Computed values

* carbon dioxide-III, at 8 GPa: HSE06+D3 unit cell dimension a 4.827 Å, lattice parameter b 4.391 Å, lattice parameter c 6.030 Å, density 2.287 g/cm³, mean NN distance 1.158 Å, shortest O nearest-neighbour distance 1.158 Å [experimental value: CO2 (solid, Pa-3) at ambient pressure: density = 1564 kg/m³, or 1.564 g/cm³ (194.75 K, solid at sublimation point)]
* Sr2TaNO3 (Immm, orthorhombic), at 2 GPa: DFT-HSE06 unit cell dimension a 3.987 Å, lattice parameter b 4.037 Å, lattice parameter c 12.59 Å, density 6.856 g/cm³, mean NN distance 2.133 Å, shortest Sr nearest-neighbour distance 2.442 Å
* Pd2TeSeO6 (Cm, monoclinic), under uniaxial strain of +1% in the [010] direction: rVV10 unit cell dimension a 8.045 Å, lattice parameter b 7.187 Å, lattice parameter c 6.471 Å, density 5.642 g/cm³, mean NN distance 1.883 Å, shortest Se nearest-neighbour distance 1.738 Å
* HfTa4C3N (Cm), +1% uniaxial strain along [100]: DFT-r2SCAN unit cell dimension a 10.07 Å, lattice parameter b 4.441 Å, lattice parameter c 7.085 Å, density 14.21 g/cm³, mean NN distance 2.156 Å, shortest Ta nearest-neighbour distance 2.124 Å
* YHf2Al4 (I4/mmm), -0.8% biaxial strain in the (001) plane: DFT-r2SCAN unit cell dimension a 6.933 Å, lattice parameter c 5.784 Å, density 6.615 g/cm³, mean NN distance 2.785 Å, shortest Y nearest-neighbour distance 3.012 Å, maximum first-shell bond length around yttrium 3.012 Å
* Ag3In (I4/mmm, tetragonal): DFT-r2SCAN unit cell dimension a 4.211 Å, lattice parameter c 8.290 Å, density 9.906 g/cm³, mean NN distance 2.954 Å, shortest In nearest-neighbour distance 2.954 Å, maximum first-shell bond length around indium 2.977 Å
* Ir21B6Sn2 (Fm-3m, cubic), at 20 GPa: DFT-r2SCAN unit cell dimension a 11.29 Å, density 20.00 g/cm³, mean NN distance 2.281 Å, shortest Ir nearest-neighbour distance 2.222 Å, maximum first-shell bond length around iridium 2.672 Å, volume change -5.182 %
* LaHgSbS (R-3m), -3.6% biaxial strain in the (0001) plane: DFT-r2SCAN unit cell dimension a 4.581 Å, lattice parameter c 36.79 Å, density 7.352 g/cm³, mean NN distance 2.788 Å, shortest S nearest-neighbour distance 2.778 Å, maximum first-shell bond length around sulfur 2.964 Å